First-principles data

(0001) cleavage through a layer of interstitial F in Co (P63/mmc) (fluorine sheet concentration 4.78/nm², equivalent to 1 in every 4 primitive planar cells, neutral supercell, split at an interlayer distance of 1.98 Å) was studied in PBEsol (remark: not checked against measurements), where its change in work of separation per F solute atom vs. the undoped crystal, without surface relaxation equals -4.24 eV, its ideal cleavage strength (rigid separation) equals 13.3 GPa and its relative shift of the maximum traction from the pure-crystal value equals -63.3 %.